DFT results

Co2Ni2Si3Ge5 in Cm, neutral Ge vacancy (VGe) (next to 2 Co, 2 Ge, 2 Ni and 5 Si), supercell of 36 atoms
functional: r2SCAN meta-GGA
N(E) within ~0.4 eV of E_F: 0.308 states/eV per atom

Hg4ZnSeTe4 in I-4, Cd substituting for Hg (CdHg), on 1 of 12 sublattice sites
functional: PBE0-1/3
computed widest band gap in the vicinity of the Fermi level: 1.699 eV
computed E_LUMO − E_HOMO: 1.699 eV

Zr4N5, (100) film, ≈11 Å thick, N → P substitution at the outermost N sites
functional: SOGGA
N(E) within ~0.2 eV of E_F: 0.163 states/eV per atom

mu-phase Ta7Ni6
functional: r²SCAN+SOC
N(E) within ~0.4 eV of E_F: 0.892 states/eV per atom

TiMoN in P4/nmm, neutral Ti vacancy, 24-atom cell
functional: DFT (PBEsol)
N(E) within ~0.4 eV of E_F: 0.538 states/eV per atom

TiCu2Ga in Fm-3m, (110) facet, thickness t = 8.4 Å
functional: HSE06 hybrid DFT
computed energy band gap: 0.00 eV

Ir2Sn3 in C2/c, (010) facet, thickness t = 12.0 Å
functional: HSEsol
computed energy band gap: 0.00 eV

GaAl7N8 in Amm2, neutral Al vacancy (site 1 of 5), 48-atom cell
functional: DD-r²SCANH
remark: doubtful: a hybrid seldom loses a moment, so this one has probably kept a false state from its start
computed widest band gap in the vicinity of the Fermi level: 3.379 eV
computed E_LUMO − E_HOMO: 0.000 eV
net spin magnetic moment per cell: 0.000 Bohr magnetons
largest local magnetic moment (spin contribution): 0.519 Bohr magnetons

TiNbMn4 in P-3m1
functional: r2SCAN meta-GGA
mean separation ⟨d⟩ between titanium and its 16 closest neighbors: 2.803 angstrom

NiPd3Au2Zn2 in Fmmm
functional: r2SCAN meta-GGA
mass density: 12.77 g/cc
average distance from each atom to its closest neighbor: 2.694 angstrom
cell parameter a: 7.586 angstrom
cell parameter along the b axis: 7.652 angstrom
length of lattice vector c: 8.088 angstrom
mean separation ⟨d⟩ between nickel and its 12 closest neighbors: 2.750 angstrom

RaCdSbF in P4/nmm, neutral Sb-on-Cd antisite defect (SbCd), supercell of 32 atoms
functional: HSE06 hybrid DFT
computed widest band gap in the vicinity of the Fermi level: 0.372 eV
computed E_LUMO − E_HOMO: 0.000 eV

D022 NbAl3 in I4/mmm, Na substituting for Al (NaAl) (site 2 of 2), 3.7% Na doping
functional: r²SCAN-L
N(E) within ~0.4 eV of E_F: 0.289 states/eV per atom

β-SeO2 in Pmc21, Nb substituting for Se (NbSe) (site 1 of 2), on 1 of 8 sublattice sites
functional: DFT (PBEsol)
net spin magnetic moment per cell: 1 Bohr magnetons
largest local magnetic moment (spin contribution): 0.952 Bohr magnetons

6H-BaRuO3 in P63/mmc, Au substituting for Ru (AuRu) (site 2 of 2), on 1 of 6 sublattice sites
functional: r2SCAN meta-GGA
N(E) within ~0.4 eV of E_F: 0.645 states/eV per atom

Sr2CaPt8Pd in C2/m, neutral Pt vacancy (7-fold site), 36-atom cell
functional: DFT (PBEsol)
N(E) within ~0.4 eV of E_F: 0.606 states/eV per atom

Zn3Sb2O6 in P21/c
functional: DFT (PBEsol)
CBM effective mass: 1.82 m_0